First-principles data

- wurtzite GaN (P63mc), Au on Ga's site: r2SCAN (remark: this charge state isn't settled) Bader charge of the Au atom (defect charge 0) 0.55 e
- 4H-SiC, C-site Au, on the 2b site with 4 Si neighbours at a mean 1.88 Å: r2SCAN (remark: this charge state isn't settled) Bader charge of the Au atom (defect charge +1) -1.78 e, Bader charge of the Au atom (defect charge -1) -2.33 e